Calculated properties

Crystal  Space group  System  Method  Surface energy per unit area [J/m2]
SrAgCuSiSe4  #82  (211) facet  r²SCAN+rVV10  0.55